DFT results

HSE06-D3(BJ)//r2SCAN+rVV10 gives the reaction C4H9S* + H* → BuSH at a full inhibitor layer of butanethiol (bound by BuSH + NH2* → C4H9S* + NH3; 3.8 per nm²) on aminated monoclinic HfO2(001), with 3.8 bridging NH2 and 3.8 bridging OH per nm² (1.06 nm² cell) (remark: r2SCAN+rVV10 missed its lab check on layers' densities and losses; the slab has a lower form) a ΔE$_{r}$ (products adsorbed on the surface) of 0.72 eV, a ΔE$_{r}$ (gaseous product desorbed) of 2.06 eV and an E$_{des}$ of the gaseous product of 1.34 eV.